Compound; Theory; Remark; Result
Ti2O3 (01-12)/ScAl3N4 (010) [wurtzite (11-20)] interface; r2SCAN+rVV10 with HSE06 band edges; this method failed a lab check: a barrier's change between two metals on one substrate; "electron barrier 1.51 eV; hole barrier 3.53 eV"
Cr3C (010)/SnSe (010) (Cmcm) interface; r2SCAN+rVV10 with HSE06 band edges; this method failed a lab check: a barrier's change between two metals on one substrate; "electron barrier -0.216 eV; hole barrier 0.706 eV"
Ru2Si (001)/Ga2Se3 (010) interface; r2SCAN+rVV10 with HSE06 band edges; this method failed a lab check: a barrier's change between two metals on one substrate; "electron barrier 1.02 eV; hole barrier 1.04 eV"
TaN (10-10) (P-62m)/ZnTiO3 (0001) interface; r2SCAN+rVV10 with HSE06 band edges; this method failed a lab check: a barrier's change between two metals on one substrate; "electron barrier 0.614 eV; hole barrier 4.15 eV"
ZrN (100)/SrO2 (001) interface; r2SCAN+rVV10 with HSE06 band edges; this method failed a lab check: a barrier's change between two metals on one substrate; "electron barrier 3.88 eV; hole barrier 0.823 eV"
amorphous Nd0.5Zn0.5O0.91N0.23 deposited on GaN; r2SCAN with hybrid band edges; "a learned potential made the glass; this method failed a lab check: barrier for electrons; 4f levels left out"; electron barrier 0.500 eV
P4/mmm MnPd(001) on Pnma Sb2Se3(100); r2SCAN+rVV10 with HSE06 band edges; this method failed a lab check: a barrier's change between two metals on one substrate; "electron barrier 0.0384 eV; hole barrier 1.30 eV"
Al (111)/Ca2SnO4 (010) interface; r2SCAN+rVV10 with HSE06 band edges; this method failed a lab check: a barrier's change between two metals on one substrate; "electron barrier 1.25 eV; hole barrier 3.23 eV"
TiN (100)/TbN (100) interface; r2SCAN+rVV10 with HSE06 band edges; "this method failed a lab check: a barrier's change between two metals on one substrate; 4f levels left out"; "electron barrier -0.269 eV; hole barrier 0.999 eV"
Ag (110)/PrScO3 (100) interface, lattice match 2; r2SCAN+rVV10 with HSE06 band edges; "this method failed a lab check: a barrier's change between two metals on one substrate; 4f levels left out"; "electron barrier 2.74 eV; hole barrier 3.32 eV"
Au (111)/MgF2 (101) interface; r2SCAN+rVV10 with HSE06 band edges; -; electron barrier 3.92 eV
amorphous Ge0.5Nb0.5O1.37N0.59 deposited on 4H-SiC; r2SCAN with hybrid band edges; "a learned potential made the glass; this method failed a lab check: barrier for electrons"; electron barrier -0.225 eV